Q: What does r2SCAN+SOC give for electron carriers in SrSnSiS₄ (#11)?
A: The Seebeck coefficient at 900 K (doping 1e+18 per cm³) is -678 μV/K, the Seebeck coefficient at 900 K (doping 1e+19 per cm³) is -479 μV/K, the Seebeck coefficient at 900 K (doping 1e+20 per cm³) is -281 μV/K and the Seebeck coefficient at 900 K (doping 1e+21 per cm³) is -86 μV/K.

Q: What does r2SCAN+rVV10 give for CaAg₂SiSe₄ (#23) (remark: has imaginary modes)?
A: The most imaginary phonon frequency is -38 cm-1, the highest phonon frequency is 430 cm-1 and the highest longitudinal phonon frequency at gamma is 425 cm-1.

Q: What does r2SCAN give for Cu₆WSiS₈ (#186) (temp. 300 K)?
A: The cubic forces at classical thermal displacements percent of harmonic is 20, the four phonon percent of heat carrying phonons scattering is 11 and the tunnelling percent of conductivity is 2.

Q: What does r2SCAN give for MgNb₃O₈ (#8)?
A: The percent change of axes for 1 percent of volume (a) is 0.72, the percent change of axes for 1 percent of volume (b) is 0.03 and the percent change of axes for 1 percent of volume (c) is 0.27.